Calculated properties

Sb on the Bi site (Sb_{Bi}) in Pd5ZnBi [P4/mmm] (sublattice concentration 1/4) was studied in mBEEF, where its substitution energy equals -0.87 eV.